First-principles data

Ta2W2Mo (R-3m), (10-11) surface, 11.3 Å film by WC (remark: doubtful: it includes the strain energy of another functional's geometry) → γ_surf 3.73 J m⁻²
Sr2AgAl (P21/m), (010) surface, 9.3 Å film by PBEsol → γ_surf 0.68 J m⁻²
Al2 La3 Mg1 (P4/mmm, #123), (1 1 0) slab, 5.3 Å thick film by PET-MAD-S 1.6 (machine-learned potential) → γ_surf 0.89 J m⁻²
Bi1 O4 P1 (Cmcm, #63), (1 0 0) slab, 10.5 Å thick film by r2SCAN+D3(BJ)-ATM → γ_surf 0.61 J m⁻²
YAlSi2 (P-3m1), (10-11) surface, 13.5 Å film by r2SCAN+SOC (remark: doubtful: it includes the strain energy of another functional's geometry) → γ_surf 1.44 J m⁻²
In1 La1 Sc1 (P4/nmm, #129), (0 0 1) slab, 7.8 Å thick film by PET-OMAD-S (machine-learned potential) → γ_surf 0.51 J m⁻²
Au2 Cu1 Ni1 Sn2 (Immm, #71), (0 1 0) slab, 8.3 Å thick film by PBEsol → γ_surf 0.97 J m⁻²
La1 Se1 Te1 Tl1 (R3m, #160), (11-20) slab, 11.2 Å thick film by PET-MAD-S 1.6 (machine-learned potential) → γ_surf 0.57 J m⁻²
As2 B1 Ga2 Sb1 (Imm2, #44), (1 0 0) slab, 7.8 Å thick film by HSEsol+SOC (remark: doubtful: it includes the strain energy of another functional's geometry) → γ_surf 0.81 J m⁻²
Ag3 In3 Mg1 (R-3, #148), (10-11) slab, 12.7 Å thick film by r2SCAN+SOC (remark: doubtful: it includes the strain energy of another functional's geometry) → γ_surf 0.79 J m⁻²
Al8 Si1 (I4/mmm, #139), (1 0 1) slab, 7.2 Å thick film by PET-OMat-S (machine-learned potential) → γ_surf 0.90 J m⁻²
Cu1 Ga3 In1 (P21/m, #11), (0 1 0) slab, 7.8 Å thick film by r2SCAN+SOC → γ_surf 0.69 J m⁻²